Computed values

TASK gives a near-interface Si vacancy at pseudomorphic Ge on Si(001) (Δz = 7.5 Å into Si from interface 1, site with coordination 4 (all Si)) (remark: one site in one model; one charge is only metastable; the same calculation in HSE06 missed its lab check) an E(0/-1) − EV, with EV of Ge of -0.31 eV and an E(-1/-2) − EV, with EV of Ge of -0.27 eV.
r2SCAN meta-GGA predicts that H_i in the interfacial region of GeO2 on Ge(001) (0.3 Å from interface 1 in a-GeO2, bonded to 1 O for q = +1 and to 1 Ge for q = -1) (remark: one site in one model; one charge is only metastable; includes a wider rearrangement of the stack; the H stays a proton, with its electrons on the stack's own atoms; not converged with the cell's size; the same calculation in HSE06 missed its lab check) has an E(+1/0) − EV, with EV of Ge of 0.75 eV and an E(0/-1) − EV, with EV of Ge of -0.23 eV.
TASK predicts that interstitial H near the interface of SiO2 on Ge(001) (1.0 Å into the amorphous SiO2 from interface 2, bonded to 1 O at charge +1, bonded to 1 Ge at charge -1) (remark: one site in one model; its rebonding leaves an atom further out short of a bond; its depth differs with its charge; the same calculation in HSE06 missed its lab check) has an E(+1/-1) − EV, with EV of Ge of 0.40 eV.
TASK predicts that interstitial H near the interface of Al2O3 on Ge(001) (0.7 Å into the amorphous Al2O3 from interface 1, the upper (001) face of Ge against Al2O3, bonded to 1 O at charge +1, bonded to 1 O at charge -1) (remark: one site in one model; includes a wider rearrangement of the stack; the H stays a proton, with its electrons on the stack's own atoms; its depth differs with its charge; the same calculation in HSE06 missed its lab check) has an E(+1/-1) − EV, with EV of Ge of 0.47 eV.
r2SCAN meta-GGA gives interstitial H near the interface of HfO2 on Ge(001) (5.3 Å into the Ge from interface 2, the lower (001) face of Ge against HfO2, bonded to 2 Ge at charge +1, bonded to 1 Ge at charge -1) (remark: one site in one model; its depth differs with its charge; the same calculation in HSE06 missed its lab check) an E(+1/-1) − EV, with EV of Ge of 0.19 eV.